Computed values

Crystal; Space group; System; Theory; Result; experiment
Zn2AlAsO6; C2/c; electrons; r2SCAN+SOC; "Seebeck coefficient at 300 K and a carrier concentration of 1e+18 cm⁻³ -346 uV/K; Seebeck coefficient at 300 K and a carrier concentration of 1e+19 cm⁻³ -162 uV/K; Seebeck coefficient at 300 K and a carrier concentration of 1e+20 cm⁻³ -46 uV/K"; -
AlN; Fm-3m; -; r2SCAN; "frequency of the strongest IR mode 466 1/cm; intensity of the strongest IR band 2793 km/mol; ΣI_IR 2793 km/mol; highest LO frequency of the IR-active modes 904 1/cm"; AlN (wurtzite, P63mc): zone-centre LO phonon 888 cm⁻¹ (A1 (E parallel to c))